Calculated properties

| Formula | System | Functional | Remark | Result |
|---|---|---|---|---|
| the reaction CH3C(CH3)N* → CH3C(CH2)N* + H* on Al/Ni-terminated NiAl(110) | - | rev-vdW-DF2 | not checked against measurements | reaction energy (each species adsorbed separately) 0.33 eV |
| CHCHCHCHC* + O* -> CCHCHCHC* + OH* on Co (0001) | - | rev-vdW-DF2 | not checked against measurements | reaction energy (each species adsorbed separately) -0.02 eV |
| the reaction cyclo[CH(SiCl3)CHCHCHCH]* → (Cp)* + SiCl3* on Si-terminated NiSi2(111) | - | optB88-vdW//rev-vdW-DF2 | not checked against measurements | reaction energy (each species adsorbed separately) -0.13 eV |
| amorphous SiO2 film surface with an areal OH density of 4.1/nm² | reaction O-H* + Hf(NMe2)4 → O-Hf(NMe2)3* + HNMe2 (Hf(NMe2)4 = tetrakis(dimethylamido)hafnium) at a full inhibitor layer of pivalic acid (bound by tBuCOOH + OH* → C5H9O2* + H2O; 2.8 per nm²), 1.45 nm² periodic slab model | r2SCAN+rVV10 | not checked against measurements; one patch of a glass that a learned potential made; the slab has a lower form | reaction energy (from the separated reactants to the adsorbed products) -0.71 eV; reaction energy (from the separated reactants to the separated products) -1.31 eV |
| the reaction CHCHC(O)CHCHCCH* → CHCHC(O)CHCHC* + CH* on Mo(110) | - | optB88-vdW//rev-vdW-DF2 | not checked against measurements | reaction energy (each species adsorbed separately) -0.51 eV |
| the reaction H2O* → OH* + H* on Rh(111) precovered with 7.9 O per nm² | 1.01 nm² cell | optB88-vdW//rev-vdW-DF2 | not checked against measurements; the layer rearranges into a higher form than its reference, and a lower one may exist; the search may have missed a lower arrangement of the layer | reaction energy (each species adsorbed separately) 1.08 eV |
| CH3CH2CH3* → CH3CH2CH2* + H* on C49 TiSi2(021) (Si-terminated, a < c < b setting) | - | optB88-vdW//rev-vdW-DF2 | not checked against measurements | reaction energy (each species adsorbed separately) -0.44 eV |
| amorphous Ta2O5 film surface with an areal OH density of 4.7/nm² | reaction C3H9Si* + H2O → C3H10OSi + H* at a full inhibitor layer of (dimethylamino)trimethylsilane (bound by SiMe3(NMe2) + H* → SiC3H9* + C2H7N; 3.9 per nm²), 1.27 nm² periodic slab model | rev-vdW-DF2//r2SCAN+rVV10 | r2SCAN+rVV10 missed its lab check on layers' densities and losses; one patch of a glass that a learned potential made; the slab has a lower form | reaction energy (from the separated reactants to the adsorbed products) -0.27 eV; reaction energy (from the separated reactants to the separated products) 0.55 eV; desorption energy of the gaseous product 0.82 eV |